DFT results

[r²SCAN+D3(BJ)] orthorhombic HfSnTe4 in Cmc21: lattice parameter a = 4.065 angstrom, lattice parameter b = 16.43 angstrom, unit cell dimension c = 11.42 angstrom
[HSE06] monoclinic Co3Ga2SnGe in C2/c: magnetic moment = 0.4 μB per atom